Hf4Nb2In3C3 (space group C2/c)
functional: r2SCAN
mean Bader basin volume V_Bader of Hf: 14.0 Å3
mean Bader basin volume V_Bader of Nb: 15.0 Å3
mean Bader basin volume V_Bader of In: 25.8 Å3
mean Bader basin volume V_Bader of C: 13.2 Å3

VRh2Pt (space group Amm2)
functional: r2SCAN
density of states at the Fermi level: 0.76 per eV per atom

Ni4Ir3Zn (space group C2/m)
functional: r2SCAN
density of states at the Fermi level: 0.88 per eV per atom

TmFe4Si2 (space group Pnnm)
functional: r2SCAN
bare plasma frequency ωpl: 3.10 eV
root-mean-square Fermi velocity: 3.57 ×10⁵ m/s
product of resistivity and mean free path: 20.5 ×10⁻¹⁶ Ω m²
lowest Drude plasma frequency: 2.70 eV
maximum plasma frequency: 3.49 eV
resistivity × MFP along the best axis: 17.6 ×10⁻¹⁶ Ω m²